DFT results

We ran r2SCAN on HSE06 geometries on Zn on B's site in BN [F-43m] (charge +1, spin 1, about C3v symmetry, nucleus: B with 4 N at 1.52 to 1.57 Å, 1.52 Å from the atom with the most spin, mean of 3 alike) (remark: in a test radical the isotropic part was over 25% off the all-electron value) and found that its ¹¹B Fermi contact term A_iso is -6.36 MHz and its axial part b of the boron-11 hyperfine tensor (where A∥ = a + 2b) is 0.39 MHz.